Calculated properties

| crystal | symmetry | system | functional | ΔE_sub [eV] |
|---|---|---|---|---|
| HfCo2NiSi5 | P3m1 | Sn replacing Si (SnSi) (site 5 of 5), 1/20 substitution | PBEsol | 1.07 |
| A15 Ta3Au | Pm-3n | Mo replacing Ta (MoTa), 1/24 substitution | r2SCAN | 0.13 |